Calculated properties

HSE06 + Boltzmann transport with a constant mean free path gives Chevrel-phase Mo₆TlS₈ (r2SCAN structure) (remark: the same calculation in r2SCAN missed its lab check) an apparent carrier conc. n_Hall at 295 K (from magnitude of avg. RH) of 0.759 ×10²² cm⁻³ and a μH/λ at 295 K (mean free path λ in nm) of 2.11 cm²/Vs.
RPBE//rev-vdW-DF2 gives SiH₂Cl₂/Mo₃Si(110) (Si-terminated) (remark: the same calculation in rev-vdW-DF2 missed its lab check on binding energies; some starts fell apart, so it may be short-lived) a ΔG_ads (harmonic approximation, 200 °C, 10 Pa) of 0.50 eV, a ΔG_ads (harmonic approximation, 300 °C, 10 Pa) of 0.77 eV and a ΔG_ads (harmonic approximation, 400 °C, 10 Pa) of 1.03 eV.